Computed values

Formula, Symmetry, System, Theory, Remark, Result
Cd4SeTe3, P3m1, -1% biaxial strain in the (0001) plane, bond-order (force field), -, strain energy 1.513 meV atom⁻¹; ⟨σ∥⟩ (tension positive) -0.759 GPa
AlN, P-6m2, -, DFT (PBE), doubtful: it includes the strain energy of another functional's geometry, E − EWZ 780.9 meV atom⁻¹
NiIrRuSi6, "P3m1, no. 156", -, MACE-MPA-0 (machine-learned potential), -, compression modulus 168 GPa
ordered Sn0.125Ge0.875, "Cm, no. 8", -, SCAN, -, density of electronic states g(E) within roughly 0.2 eV on either side of the Fermi level 0.019 states/eV per atom
Fe2PCl, "P-4m2, no. 115", -, DFT (PBE), -, atomic volume 15.1 Å3/atom
PtGeSeTe, "P4/mmm, no. 123", -, HSE06 hybrid DFT, -, calculated band gap Eg 0.00 eV
CdPbSe2, "R-3m, no. 166", -, LDA (VWN), -, electron effective mass 0.19 m_e
MnCdS2, "C2/m, no. 12", (001) plane strained biaxially by +1%, DFT (PBE), -, longest Cd–X distance (X = first-shell neighbor) 2.767 angstrom; lattice strain perpendicular to the (001) planes -0.744 %